[r²SCAN+rVV10] Na2SnO3 (C2/c, monoclinic): E_f = -2.0 eV atom⁻¹ [observed: Na2SnO3 (phase not stated): formation enthalpy = -276 kcal/mol, or -1.99 eV/atom (298 K)]
[r²SCAN+U] MnTiO4 (Cmmm): magnetization M = 0.0 Bohr magnetons per atom